Task: estimate the rVV10 result for WNb4Se10 [R3m, #160] ((0001) plane strained biaxially by -3%).
Answer: N(E) within ~0.4 eV of EF 0.625 states/eV per atom, total energy per atom referenced to zero strain 23.57 meV/atom and direction-averaged in-plane stress σip (positive for tension) -5.877 GPa

Task: estimate the r2SCAN result for ZrVCN [P4mm, #99] (remark: doubtful: two programs disagree under PBEsol).
Answer: spectral reflectance at 589 nm 42.16 % and imaginary part of the refractive index at 589 nm 2.237

Q: What does r2SCAN give for Zn2SbTi3O8 [R-3m] (+2% biaxial strain in the (10-10) plane)?
A: The N(E) within ~0.4 eV of EF is 0.362 states/eV per atom, the total energy per atom referenced to zero strain is 7.381 meV/atom and the direction-averaged in-plane stress σip (positive for tension) is 4.812 GPa.

Q: What does PBEsol give for ordered Ti0.75Hf0.25C [Cmmm, #65] ((001) plane strained biaxially by -1%)?
A: The volume is 10.4 Å^3/atom.

Q: What does PBEsol give for CuAgBa2Te2F2 [P-4m2, #115] (remark: without LO-TO splitting)?
A: The maximum zone-center phonon frequency (no LO-TO splitting) is 240 cm-1.

Q: What does HSE06 give for Si5Ge4Sn [Imm2] (+2.4% uniaxial strain along [001])?
A: The maximum distance from Si to its first-shell neighbors is 2.560 Å and the average transverse strain is -0.617 %.

Q: What does LDA give for TiSc2SbO6 [R3, #146] (remark: doubtful: it includes the strain energy of another functional's geometry)?
A: The formation energy is -3.01 eV/atom.

Task: estimate the r2SCAN+D3(BJ) result for GaFeI6 [Cm, #8] (external pressure of 0.5 GPa).
Answer: volume 41.1 Å^3/atom